Calculated properties

With r2SCAN, we obtain for Ra₂CaCl₆ (space group P-62m) a high-frequency dielectric constant of 3.18.
Calculations on ZnBe₂Cl₆ (space group Ibam) with r2SCAN yield a high-frequency dielectric constant of 2.66.
With r2SCAN, we obtain for K₄Ba₅W₇O₂₈ (space group P-4) a high-frequency dielectric constant of 2.98, a frequency of the lowest Γ-point optical mode of 22 cm^-1 and a frequency of the highest optical mode at the Γ point (LO–TO splitting included) of 942 cm^-1.
With r2SCAN, we obtain for TaO₂F (space group P3₁21) a high-frequency dielectric constant of 3.72, a frequency of the lowest Γ-point optical mode of 111 cm^-1 and a frequency of the highest optical mode at the Γ point (LO–TO splitting included) of 1040 cm^-1.
Calculations on Be₂B₃P₇O₂₄ (space group P2/c) with r2SCAN yield a high-frequency dielectric constant of 2.63.
With r2SCAN, we obtain for PbLuCuS₃ (space group Cmcm) a high-frequency dielectric constant of 8.92, a frequency of the lowest Γ-point optical mode of 5 cm^-1 and a frequency of the highest optical mode at the Γ point (LO–TO splitting included) of 302 cm^-1.
With r2SCAN, we obtain for InAlN₂ (space group Pmc2₁) a high-frequency dielectric constant of 5.50, a frequency of the lowest Γ-point optical mode of 99 cm^-1, a frequency of the highest optical mode at the Γ point (LO–TO splitting included) of 803 cm^-1 and a mean polar phonon frequency of 440 cm^-1.
With r2SCAN, we obtain for InTiTaO6 (space group P21/c) a high-frequency dielectric constant of 5.03, a frequency of the lowest Γ-point optical mode of 72 cm^-1, a frequency of the highest optical mode at the Γ point (LO–TO splitting included) of 850 cm^-1 and a mean polar phonon frequency of 231 cm^-1.